Formula, System, Method, Remark, Distance from the attacked Ge to the leaving O [Å], Distance from the attacked Ge to the molecule's Cl [Å], Distance from the molecule's Cl to the transferred H [Å], Distance from the leaving O to the transferred H [Å]
glassy GeO2, "reaction Ge-O + HCl → Ge-Cl + H-O of one molecule with one Ge-O bond, with the molecule sitting beside a single 1.74 Å bond picked because its product lies low, unreacted, with 4 O on the attacked Ge and 2 Ge on the leaving O at 136° to the bond", r2SCAN+rVV10, a learned potential made the glass, 1.74, 5.89, 1.29, 4.51